Simulation summary

At the HSE06 hybrid DFT level, Fe3Co4Ga2 [P-3m1] shows a magnetic moment of 1.74 μB/atom. According to DFT-LDA, MnFeHfSi2 [I-4m2] (remark: without LO-TO splitting) has a highest zone-center phonon of 490 cm-1. According to r2SCAN meta-GGA, rhombohedral GaIn₆N₇ [R3, #146] (+2.4% uniaxial strain parallel to [1-100]) has a volume of 15.1 Å³/atom. At the HSE06 hybrid DFT level, tetragonal Mo₁₀B₄AsP [I422, #97] (-1% uniaxial strain parallel to [100]) shows a density of states within about 0.4 eV of the Fermi level of 0.508 states/eV per atom, an energy relative to the unstrained cell of 1.260 meV/atom and a uniaxial stress, positive in tension of -3.569 GPa.